Simulation summary

| Formula | System | Functional | Total intrinsic atomic orbital charge on the outer waters [e] |
|---|---|---|---|
| aqueous [Sn(C2H7NO)(OH)(H2O)]⁺ | seesaw, singlet, ligand bound by 1 alcohol OH and 1 amine N, protonated at coordinated alcohol O; ligand, in any protonation state: ethanolamine | ωB97M-V/SMD//B3LYP-D4 with 12 explicit outer waters | 0.10 |